First-principles data

crystal, case, theory, remark, result
"slab model of the tetragonal HfO2 (100) surface (P42/nmc, free-standing, 8 cation layers)", "hkl for a 3.6 × 3.6 × 5.2 Å cell, ε_biax = -1.5%, bare", HSE06 on r²SCAN+rVV10 geometries, not checked against measurements, bulk energy difference ΔE (equally strained parent crystal minus unstrained monoclinic P21/c) 172.8 meV per cation
gas-phase dissociation GeMe3I → GeMe2I + CH3, -, r²SCAN-D4//ωB97X-D3(BJ), not checked against measurements, bond dissociation energy (BDE) at 0 K 3.05 eV